We ran DFT (r2SCAN) on iron at the manganese position (12-fold site) in Mn2Ge [I4/mmm] (12.5% Fe) and found that its density of electronic states g(E) within roughly 0.4 eV on either side of the Fermi level is 0.627 states/eV per atom, its degree of spin polarisation around E_F is -2.63 %, its total spin moment m_s of the cell is 20.99 μB and its max. atomic spin moment m_s is 3.141 μB. We ran optB88-vdW on arsenic at the tellurium position (site 4 of 4) in NbMo2ReTe8 [Pmm2] (1 in 32) (remark: doubtful: it includes the strain energy of another functional's geometry) and found that its substitution energy is 0.67 eV. When iodine at the selenium position in MgHg3Se4 [P-43m] (1 in 16) is calculated with PET-MAD-S 1.6 (machine-learned potential), the substitution energy is -0.21 eV. We ran SCAN+rVV10 on hafnium at the uranium position in UReB3 [P63/mmc] (1 in 6) and found that its density of electronic states g(E) within roughly 0.4 eV on either side of the Fermi level is 0.489 states/eV per atom.